First-principles data

Ba2 O8 Ru3 [C2/m]
functional: r²SCAN
spacing between the uppermost valence band and the next one of like spin: 0.00 eV